Formula	Case	Theory	Remark	Result
zinc-blende CdTe	Re_Cd	r²SCAN+rVV10	-	Q_Bader(Re), q = +1 0.40 e
cuprite Cu2O	Re_Cu	DFT-r2SCAN	this charge state isn't settled	Q_Bader(Re), q = +2 0.85 e